Calculated properties

Ba3Zr2PbO9 in P-3m1 | hybrid DFT (HSE06) | ΔEf: -2.90 eV atom⁻¹